Computed values

SCAN+rVV10 run on B2 ruthenium aluminide, Cd dopant on a Ru site (Cd(Ru)), substituted fraction x = 1/16 (remark: doubtful: it includes the strain energy of another functional's geometry) finished: substitution energy = 1.03 eV
HSE06 run on Ag₂ZnSiO₄ (space group Pc, no. 7), Cd dopant on a Zn site (Cd(Zn)), substituted fraction x = 1/4 finished: substitution energy = 1.12 eV
r2SCAN+SOC run on Sr₂PdNiAs₄ (space group Pm, no. 6), Pt dopant on a Pd site (Pt(Pd)), substituted fraction x = 1/4 (remark: doubtful: it includes the strain energy of another functional's geometry) finished: substitution energy = -0.10 eV
MS-PBEl run on double perovskite strontium aluminum niobate, Cd dopant on a Nb site (Cd(Nb)), substituted fraction x = 1/4 (remark: doubtful: it includes the strain energy of another functional's geometry) finished: substitution energy = 12.12 eV
PBEsol run on Ti3Sn (space group Pm-3m), Rh substituting for Ti, 1 in 24 finished: substitution energy = -0.34 eV
r2SCAN+SOC run on PtNi₂Al₃ (space group Pmmm, no. 47), Si dopant on an Al site (Si(Al)) (next to 6 Al, 6 Ni and 2 Pt), substituted fraction x = 1/12 (remark: doubtful: it includes the strain energy of another functional's geometry) finished: substitution energy = 0.75 eV
vdW-DF2 run on Zr3Ag (space group Pm-3n), Cd substituting for Ag, 1 in 8 (remark: doubtful: it includes the strain energy of another functional's geometry) finished: substitution energy = -0.10 eV
PBEsol run on Au2Zn3Sn2 (space group P63/mmc), Ga substituting for Sn, 1 in 12 finished: substitution energy = -0.12 eV
PBEsol run on Au (space group Im-3m), Sn substituting for Au, 1 in 54 finished: substitution energy = -0.17 eV
OFR2 run on Ti₃Cu₂Al (space group P4/mmm, no. 123), Ag dopant on a Cu site (Ag(Cu)), substituted fraction x = 1/8 (remark: doubtful: it includes the strain energy of another functional's geometry) finished: substitution energy = 0.48 eV
rVV10 run on α-GeSe (space group Pnma), Fe substituting for Ge, 1 in 16 (remark: doubtful: two programs disagree under rVV10) finished: substitution energy = 1.26 eV
PET-OMAD-S (machine-learned potential) run on Mg₄La₂IrRh (space group Amm2, no. 38), Li dopant on a Mg site (Li(Mg)) (next to 2 Ir, 5 La, 4 Mg and 1 Rh), substituted fraction x = 1/12 finished: substitution energy = 0.37 eV
r2SCAN+D3(BJ) run on ordered Si₀.₅Ge₀.₂₅Sn₀.₂₅ (space group Ama2, no. 40), P dopant on a Ge site (P(Ge)), substituted fraction x = 1/8 finished: substitution energy = 0.39 eV
r2SCAN+D3(BJ)-ATM+SOC run on Sb₂AsS₂ (space group C2/m, no. 12), W dopant on an As site (W(As)), substituted fraction x = 1/6 finished: substitution energy = 3.59 eV
HSE06 run on Ca2Ta2O7 (space group Fd-3m), Pt substituting for Ta, 1 in 8 (remark: doubtful: it includes the strain energy of another functional's geometry) finished: substitution energy = 10.29 eV
r2SCAN+D4 run on ordered ZnS₀.₇₅Te₀.₂₅ (space group Cm, no. 8), Cl dopant on a S site (Cl(S)) (site 5 of 6), substituted fraction x = 1/12 finished: substitution energy = 1.80 eV
r2SCAN run on MgRh₄Zn₂In (space group P4/mmm, no. 123), Al dopant on a Mg site (Al(Mg)), substituted fraction x = 1/4 finished: substitution energy = -1.65 eV
PBEsol run on stannite-type Cu₂CdSnTe₄, Mn dopant on a Cd site (Mn(Cd)), substituted fraction x = 1/4 finished: substitution energy = 0.90 eV
HSE06 run on Hf₃NbAl₈ (space group Cm, no. 8), Si dopant on an Al site (Si(Al)) (site 2 of 4), substituted fraction x = 1/24 finished: substitution energy = 0.56 eV
rVV10 run on hafnium triselenide (space group P2₁/m, no. 11), Au dopant on a Se site (Au(Se)) (site 1 of 3), substituted fraction x = 1/24 finished: substitution energy = 0.76 eV
rev-vdW-DF2 run on CaP₂N₄ (space group Cc, no. 9), Sb dopant on a P site (Sb(P)) (site 2 of 2), substituted fraction x = 1/8 (remark: doubtful: it includes the strain energy of another functional's geometry) finished: substitution energy = 4.15 eV
vdW-DF run on tetragonal silver indium sulfide, Ru dopant on an In site (Ru(In)), substituted fraction x = 1/8 (remark: doubtful: it includes the strain energy of another functional's geometry) finished: substitution energy = 2.32 eV
HSE06 run on La₂ZnPtO₆ (space group P2₁/c, no. 14), S dopant on an O site (S(O)) (site 3 of 3), substituted fraction x = 1/24 finished: substitution energy = 2.93 eV
SevenNet-l3i5 (machine-learned potential) run on Ti2AlN (space group P63/mmc), P substituting for N, 1 in 8 finished: substitution energy = 2.23 eV